Calculated properties

compound & symmetry & case & method & remark & result \\
\hline
NiTaP(210) surface & Pnma & - & the study of adsorption in HSE06 (starting from r2SCAN's structures) & - & energy of chlorine adsorption with the Heyd–Scuseria–Ernzerhof (HSE06) functional -1.60 eV; HSE06 adsorption energy of OH -1.24 eV; HSE06 adsorption energy of Cl relative to that of OH -0.36 eV \\
Mg2Zn & Ibam & (110) surface & the study of adsorption in HSE06 (starting from r2SCAN's structures) & - & energy of chlorine adsorption with the Heyd–Scuseria–Ernzerhof (HSE06) functional -1.86 eV; HSE06 adsorption energy of OH -1.45 eV; HSE06 adsorption energy of Cl relative to that of OH -0.41 eV \\
TaTi$_4$N$_5$(105) surface & Immm & - & the study of adsorption in HSE06 (starting from r2SCAN's structures) & - & energy of chlorine adsorption with the Heyd–Scuseria–Ernzerhof (HSE06) functional -2.08 eV; HSE06 adsorption energy of OH -1.34 eV; HSE06 adsorption energy of Cl relative to that of OH -0.74 eV \\
TiGeTe(001) surface & P4/nmm & - & the study of adsorption in HSE06 (starting from r2SCAN's structures) & - & energy of chlorine adsorption with the Heyd–Scuseria–Ernzerhof (HSE06) functional 0.66 eV \\
LiTi2N3 & Immm & (001) surface & the study of adsorption in HSE06 (starting from r2SCAN's structures) & at this coverage & energy of chlorine adsorption with the Heyd–Scuseria–Ernzerhof (HSE06) functional 0.88 eV \\
Fe2Mo3O12 & Pbcn & (100) surface, slab: large & the study of adsorption in HSE06 (starting from r2SCAN's structures) & - & energy of chlorine adsorption with the Heyd–Scuseria–Ernzerhof (HSE06) functional 2.27 eV; energy of fluorine adsorption with the Heyd–Scuseria–Ernzerhof (HSE06) functional 2.64 eV; chlorine adsorption energy minus fluorine adsorption energy with the HSE06 hybrid functional -0.37 eV \\
InTi$_2$N(10$\bar{1}$0) surface & P6$_3$/mmc & - & the study of adsorption in HSE06 (starting from r2SCAN's structures) & - & energy of chlorine adsorption with the Heyd–Scuseria–Ernzerhof (HSE06) functional -1.84 eV \\
TiGeSb(001) surface & P4/nmm & - & the study of adsorption in HSE06 (starting from r2SCAN's structures) & - & energy of chlorine adsorption with the Heyd–Scuseria–Ernzerhof (HSE06) functional -0.57 eV \\
Al$_{16}$GeSb$_{15}$(110) surface & I$\bar{4}$3m & - & the study of adsorption in HSE06 (starting from r2SCAN's structures) & on one of two sides that nearly tie & energy of chlorine adsorption with the Heyd–Scuseria–Ernzerhof (HSE06) functional -1.23 eV \\
Ti$_2$Mg$_3$N$_4$(0001) surface & P$\bar{3}$m1 & - & the study of adsorption in HSE06 (starting from r2SCAN's structures) & - & energy of chlorine adsorption with the Heyd–Scuseria–Ernzerhof (HSE06) functional -1.97 eV; HSE06 adsorption energy of OH -2.03 eV; HSE06 adsorption energy of Cl relative to that of OH 0.05 eV \\
Cr$_3$Ta$_3$C(111) surface & Fd$\bar{3}$m & - & the study of adsorption in HSE06 (starting from r2SCAN's structures) & - & energy of chlorine adsorption with the Heyd–Scuseria–Ernzerhof (HSE06) functional -3.05 eV; HSE06 adsorption energy of OH -2.72 eV; HSE06 adsorption energy of Cl relative to that of OH -0.33 eV \\